A neutral ruthenium-on-gold antisite (Ru_Au) in RuAuZn2 (P4/mmm) (32-atom cell, from the pure elements) was studied in optPBE-vdW (remark: doubtful: it includes the strain energy of another functional's geometry), where its formation energy equals 1.61 eV.
Within LDA, ordered In0.5Ga0.5Te(101) surface (I4/mcm) (10.4 Å film) is found to have a work function φ of 4.43 eV.
A neutral missing ruthenium atom (v_Ru) (site 3 of 3) in Sc4Ru3Pd (P4/mmm) (32-atom cell) was studied in HISS, where its mean density of states in a window of roughly ±0.4 eV centred on EF equals 0.365 states/eV per atom.
HfTi2V2N5(110) surface (I4/mmm) (6.3 Å film) was studied in HSE06, where its computed bandgap energy equals 0.00 eV.
Within HSE06, Mg2Ag4SnGeSe8 (C2) is found to have an electron band mass of 0.15 m0.
AlGeO3(10-10) surface (P-31m) (4.2 Å film) was studied in HSE06, where its computed bandgap energy equals 4.34 eV.
In2V2O7(110) surface (C2/m) (10.3 Å film) was studied in HSE06, where its computed direct band gap equals 1.518 eV and its maximum local spin moment equals 0.000 μB.
Within r2SCAN, Zr2MoSi2 (P4/mbm) is found to have a C33 of 259.5 GPa, a C44 of 138.0 GPa, a ν_VRH of 0.237, a longitudinal wave speed cL in a polycrystal of 6.993 km s⁻¹, a polycrystalline transverse sound velocity of 4.104 km s⁻¹ and a θD^el of 525.6 K.